SbN9 (space group R-3), at 1 GPa by r²SCAN+rVV10 => computed band gap E_g 3.1 eV
HfPt2Se6 (space group C2/m) by DFT-LDA => computed band gap E_g 0.4 eV